Computed values

When the (001) monoclinic Pd6Pt2Nb surface [C2/m] (17.7 Å thick film) is calculated with SCAN+rVV10, the WF is 5.1 eV.

When a Ga_{Cu} center in tetragonal Cu2PtMn [I4/mmm] (6.25% Ga doping) is calculated with r2SCAN meta-GGA, the lattice parameter along the a axis is 3.750 Å, the lattice parameter c is 7.568 Å, the average distance from the dopant site to its 12 nearest neighbors is 2.682 Å and the ΔV/V (per-atom volumes) is 0.493 %.